Computed values

When the (100) surface of AmOCl (space group P4/nmm, No. 129) (7.9-Å-thick slab) is calculated with r2SCAN (remark: doubtful: it includes the strain energy of another functional's geometry), the surface energy per unit area is 0.73 J m⁻².
When F substituting for S in tolovkite (IrSbS) (space group P213) (1 in 8) is calculated with HSE06 (remark: doubtful), the computed max. energy gap near EF is 0.779 eV, the total magnetization of the cell is 0.250 Bohr magnetons and the maximum local spin moment is 0.063 Bohr magnetons.
When the (101̄1) surface of iron oxide (Fe₂O₃) (space group R3̄c, No. 167) (5.8-Å-thick slab) is calculated with PBEsol, the net magnetization is 0.80 μB/atom.
When Sc₃AsS₂ (space group C2/m, No. 12) is calculated with HSE03, the computed Eg is 0.00 eV.
We ran HSE06 on the (101) surface of hafnium tin antimonide (Hf₅SnSb₂) (space group I4/mcm, No. 140) (7.5-Å-thick slab) (remark: doubtful: it includes the strain energy of another functional's geometry) and found that its surface energy per unit area is 1.37 J m⁻².
We ran vdW-DF2 on Pd4Te (space group P-421c) and found that its computed Eg is 0.00 eV.
When neutral antisite arsenic on the sulfur sublattice (As_S) in AgAsS (space group Pnma, No. 62) (relative to the pure elements, supercell of 48 atoms) is calculated with r²SCAN+D3(BJ), the formation energy E_f is 1.29 eV.
We ran r2SCAN on a neutral gold-site vacancy (V_Au) (site 1 of 2) in intermetallic Au₃Ag₁₂In (space group P4/mmm, No. 123) (32 atoms per supercell) and found that its average nearest-neighbor outward relaxation at the defect site is -0.029 Å and its maximum displacement of a host atom from its unrelaxed position is 0.058 Å.
When the (100) surface of In₃PAs₂ (space group Imm2, No. 44) (4.3-Å-thick slab) is calculated with r2SCAN, the surface energy per unit area is 0.50 J m⁻².
When a (001) film of Ta5Mo2 (about 14 Å thick ({310} on the underlying cubic axes), with V for the outermost Ta) is calculated with r2SCAN, the near-Fermi-level density of states (DOS, window half-width ≈ 0.2 eV) is 0.859 states/eV per atom.
We ran r2SCAN on a silver-on-copper substitution (Ag_Cu) in intermetallic Ti₆RhCu (space group Fmmm, No. 69) (1 of 4 replaced) and found that its cell length a is 6.091 Å, its b lattice parameter is 6.088 Å, its c-axis lattice parameter is 13.68 Å, its average nearest-neighbor distance at the 8-coordinate dopant site is 2.739 Å and its relative change in mean atomic volume is 0.994 %.
We ran PBEsol+DMFT on Rh2CoAl (space group P3m1) and found that its largest persistent d-electron local moment in the paramagnet is 0.548 Bohr magnetons, its max. instantaneous d moment is 1.548 Bohr magnetons and its quasiparticle mass enhancement 1/Z is 1.588.